DFT results

α-PbF$_{2}$ [Pnma] by G0W0 with spin-orbit coupling => theoretical band gap E$_{g}$ 6.3 eV; vs observed: PbF2 (phase not stated): band gap = 5.8 eV (300 K)
ScHICl [Cmc2$_{1}$] by HSE06+D3 => theoretical band gap E$_{g}$ 3.3 eV
Y$_{3}$ReB$_{7}$ [Cmcm] by r2SCAN+rVV10 => theoretical band gap E$_{g}$ 0.0 eV
Rb$_{7}$NaZn$_{2}$O$_{6}$ [P$\bar{1}$] by r2SCAN+rVV10 => theoretical band gap E$_{g}$ 2.2 eV